Computed values

Compound	Space group	Functional	Elastic modulus C11 [GPa]	Elastic modulus C12 [GPa]	Elastic modulus C13 [GPa]	Elastic modulus C33 [GPa]	Elastic modulus C44 [GPa]
LaReZn2	P4/mmm	PET-OMat-S (machine-learned potential)	103.7	109.0	84.12	144.3	40.56